DFT results

DFT (PBEsol) run on monoclinic SnPb4Te5 in C2/m finished: E_f = -0.36 eV atom⁻¹
DFT (PBEsol) run on tetragonal ordered Ba0.5Ca0.5TiO3 in P4/mmm finished: electron effective mass = 0.56 m_0
SevenNet-0 (machine-learned potential) run on tetragonal ZrTi2PbS6 in P4/mmm (remark: doubtful: it relaxed to a cell whose proportions differ from the given one's by over 8%) finished: polycrystalline shear modulus in the Voigt-Reuss-Hill approximation = 17.08 GPa, Hill Young's modulus E_H = 48.01 GPa, elastic modulus C11 = 142.0 GPa, elastic modulus C12 = 59.97 GPa, elastic modulus C13 = 60.11 GPa, elastic modulus C33 = 121.5 GPa
DFT (PBE) run on ilmenite-type ZnSiO3 finished: B_0 = 179 GPa [observed: bulk modulus 216 GPa (ilmenite, static compression XRD)]
MACE-MPA-0 (machine-learned potential) run on tetragonal NbAlPb2O6 in P4/mmm, (110) in-plane biaxial strain of +2.4% finished: mean atomic volume = 13.2 Å^3/atom
DFT (PBE) run on Ir2ZnB2 in I4/mmm, -3.6% biaxial strain in the (001) plane, other dimensions held finished: E_strain = 51.56 meV per atom, average in-plane normal stress (+ tensile, − compressive) = -21.99 GPa
HSE06@PBE run on orthorhombic ordered CsSnCl2.5Br0.5 in Cmmm finished: calculated E_g^dir = 0.987 eV
vdW-DF run on orthorhombic Co5Ir in Amm2, under an applied pressure of 3 GPa finished: net magnetic moment μ = 1.35 μB per atom
DFT (r2SCAN) run on trigonal YLaO3 in P-3m1, (0001) in-plane biaxial strain of +3.6% finished: calculated energy band gap = 3.84 eV
DFT (PBEsol) run on alpha-GaLiO2, uniaxial [0001] strain of -1.5%, laterally clamped finished: mean nearest-neighbour distance = 2.030 Å, shortest bond length from Ga to its first coordination sphere = 2.001 Å, maximum distance from Ga to its first-shell neighbors = 2.001 Å
DFT (PBE) run on orthorhombic Si2CGe in Pmn21, (001) biaxial strain, ε_∥ = -2.25%, ε_⊥ = 0 finished: mean nearest-neighbour distance = 2.004 Å, shortest bond length from C to its first coordination sphere = 1.893 Å, maximum distance from C to its first-shell neighbors = 1.970 Å
PET-OMat-S (machine-learned potential) run on trigonal WSiC2 in P3m1, (0001) in-plane biaxial strain of +0.5% finished: mean atomic volume = 11.8 Å^3/atom
PBEsol+D3(BJ) run on trigonal In2AgAu2 in P3m1 (remark: doubtful) finished: average DOS within approximately ±0.2 eV of the Fermi level = 0.332 states/eV per atom
DFT (PBE) run on trigonal Bi2Mg4O9 in P-3c1 finished: calculated energy band gap = 1.17 eV
PET-MAD-S 1.6 (machine-learned potential) run on trigonal Ru3SiGe4 in P3m1 (remark: without LO-TO splitting) finished: highest Γ-point phonon frequency = 380 cm⁻¹
SevenNet-l3i5 (machine-learned potential) run on tetragonal CuOsZr2 in P4/mmm, -0.8% uniaxial deformation along [110] (remark: doubtful: it relaxed to a cell whose proportions differ from the given one's by over 8%) finished: E_strain = 0.416 meV per atom, uniaxial stress (+ tensile, − compressive) = -0.939 GPa
PET-MAD-S 1.6 (machine-learned potential) run on MgGeSn2N4 in I-4 finished: mean atomic volume = 14.2 Å^3/atom
TPSS run on rhombohedral V2Ti3N5 in R-3m (remark: doubtful) finished: average DOS within approximately ±0.2 eV of the Fermi level = 0.503 states/eV per atom
MACE-MPA-0 (machine-learned potential) run on hexagonal MoSiC2 in P63mc, (0001) in-plane biaxial strain of -2% finished: lowest optical phonon frequency at Γ (imaginary shown as negative) = 81.16 cm⁻¹
PBE+D3 run on tetragonal ordered Cs0.5Na0.5F in P4/mmm finished: polycrystalline shear modulus in the Voigt-Reuss-Hill approximation = 15.02 GPa, Hill Young's modulus E_H = 38.75 GPa, elastic modulus C11 = 51.10 GPa, elastic modulus C12 = 27.41 GPa, elastic modulus C13 = 14.56 GPa
PET-OMAD-S (machine-learned potential) run on hexagonal NbGaC2 in P63mc finished: mean atomic volume = 13.2 Å^3/atom
GW (G0W0 from PBE) run on monoclinic InGaO3 in Cm finished: calculated E_g^dir = 2.873 eV [observed: InGaO3 (β-Ga2O3 type, C2/m): band gap 3.3 eV (approximate)]
DFT (PBE) run on rhombohedral ordered InP0.8As0.2 in R3m finished: B_0 = 57 GPa
optB88-vdW run on orthorhombic Pb3S2Se in Immm, -0.75% uniaxial deformation along [100] finished: E_strain = 0.296 meV per atom, uniaxial stress (+ tensile, − compressive) = -0.448 GPa